in-plane Zr diffusion at the Ir(111)/TiN(111) coincidence interface (Ti-terminated TiN) (near-coincidence 16:13 cell, rotated through 13.9°, TiN layer under 0.8% and 0.8% in-plane strain) was studied in RPBE (remark: the same calculation in r2SCAN missed its lab check; an idealized interface; metastable, as the host can rebuild around the defect), where its energy of the pair of substitutional Zr and a vacancy on Ir sites above the most stable state of Zr there equals 0.86 eV.